{"formula": "Pd3Ni5B4", "sg": "Cm, #8", "xc": "MACE-MPA-0 (machine-learned potential)", "E_form [eV/atom]": -0.19}